Simulation summary

## monoclinic RbGeCl3 (P21/m)
r2SCAN+rVV10 results
total magnetic moment per atom: 0.00 μB/atom

## monoclinic MgBe2Cl6 (C2/m)
r2SCAN+rVV10 results
total magnetic moment per atom: 0.00 μB/atom

## triclinic K2ZrSnTe5 (P-1)
r2SCAN+rVV10 results
total magnetic moment per atom: 0.00 μB/atom

## monoclinic NaBaInAs2 (C2/m)
HSE06 results
total magnetic moment per atom: 0.00 μB/atom

## cubic TaVTc2 (Fm-3m)
r²SCAN results
total magnetic moment per atom: 0.00 μB/atom

## cubic Nb2TcBe (Fm-3m)
r²SCAN results
total magnetic moment per atom: 0.00 μB/atom

## HgSO3F (P-1)
r2SCAN+D4 results
total magnetic moment per atom: 0.00 μB/atom

## triclinic Pb6B10O21 (P-1)
r²SCAN results
total magnetic moment per atom: 0.00 μB/atom

## TiSiS (P4/nmm)
r²SCAN results
total magnetic moment per atom: 0.00 μB/atom

## orthorhombic NaCuHfS3 (Cmcm)
r2SCAN+rVV10 results
total magnetic moment per atom: 0.00 μB/atom

## orthorhombic LaBiS2I2 (Pmm2)
r2SCAN+D4 results
total magnetic moment per atom: 0.00 μB/atom

## cubic NaBa4Bi3O12 (Im-3m)
r²SCAN results
total magnetic moment per atom: 0.00 μB/atom